DFT-PBEsol predicts that V$_\text{Fe}^{×}$ in Fe$_4$Co$_4$Ni$_5$ intermetallic (I4/m, #87) (26-atom simulation cell) has a near-Fermi-level density of states (DOS, window half-width ≈ 0.4 eV) of 0.958 states/eV per atom, a spin polarisation of the electronic states near the Fermi level of -51.49 %, a total spin moment per cell of 37.89 μB and a largest local magnetic moment (spin contribution) of 2.759 μB.
BEEF-vdW gives the (110) facet of Ca$_3$Pd$_2$Ag intermetallic (P4/mmm, #123) (5.0 Å thick) (remark: doubtful: it includes the strain energy of another functional's geometry) a surface energy of 0.6 J m⁻².
DFT-r2SCAN predicts that the (100) surface of Ga4NAs2Sb (I-42m) (5.5 Å film) has a surface energy of 0.9 J m⁻².
DFT-PBEsol predicts that B$_\text{N}$ (next to 3 Hf and 3 Zr) in hafnium zirconium niobium nitride HfZrNbN$_2$ (R3m, #160) (7.14% B-doped) has a near-Fermi-level density of states (DOS, window half-width ≈ 0.4 eV) of 0.377 states/eV per atom.
DFT-r2SCAN gives Si$_\text{Ga}$ (site 3 of 3) in Al$_5$As$_3$Ga$_3$P$_5$ (Cm, #8) (1 out of 6) a theoretical widest gap in the density of states around E$_F$ of 1.608 eV and a theoretical energy of the lowest unoccupied state relative to the highest occupied state of 0.000 eV.
DFT-r2SCAN predicts that Al$_\text{Si}$ in CaGePd$_2$Si (I4mm, #107) (1 out of 5) has a unit-cell edge length a of 4.244 Å, a lattice parameter c of 10.09 Å, a ⟨d⟩ from the doped site to its 5 NNs of 2.494 Å and a volumetric strain based on volume per atom of 0.887 %.
PBEsol+DMFT predicts that TiTaV2O6 (R3) has a largest persistent d-electron local moment in the paramagnet of 2.665 μB and a largest instantaneous d-shell magnetic moment of 2.829 μB.
DFT-HSE06 gives the (110) surface of Fe2Ir (C2/m) (7.9 Å film) a theoretical bandgap energy of 0.0 eV.
DFT-r2SCAN predicts that the (100) surface of Hg3STe2 (Cmc21) (20.0 Å film) has a mean NN distance of 2.648 Å, a slab thickness d between the centres of the outermost atoms of 18.32 Å and a shortest interatomic distance d$_{min}$ of 2.527 Å.
DFT-PBEsol predicts that a neutral Zr vacancy in HfZrTa2Ge2 (I4mm) (30-atom cell) has a near-Fermi-level density of states (DOS, window half-width ≈ 0.4 eV) of 0.585 states/eV per atom.
DFT-r2SCAN gives Mg$_\text{Ir}^{×}$ in MgYIr$_4$ intermetallic (F$\bar{4}$3m, #216) (24-atom supercell, referenced to the pure elements) a defect formation energy of 0.0 eV.
vdW-DF2 gives the (11$\bar{2}$0) facet of MgPb$_4$S$_2$Se$_3$ (R3m, #160) (4.2 Å thick) (remark: doubtful: the cells may differ in a second way, such as a distortion that only some of them made, so their differences needn't come from the stated change) a conduction band minimum below the vacuum level of 3.2 eV.
WC predicts that Pd2P (P31m) has a near-Fermi-level density of states (DOS, window half-width ≈ 0.4 eV) of 0.507 states/eV per atom.
DFT-r2SCAN gives the (111) surface of Co8N (Fm-3m) (12.3 Å film) a theoretical bandgap energy of 0.0 eV.
HSE12 predicts that the (110) facet of Cu$_2$GeHgS$_2$Se$_2$ (Fmm2, #42) (8.4 Å thick) has a theoretical bandgap energy of 0.4 eV.
SevenNet-l3i5 (machine-learned potential) gives the (110) facet of Sc$_3$Pd$_2$Cu intermetallic (P4/mmm, #123) (6.9 Å thick) a surface energy of 0.9 J m⁻².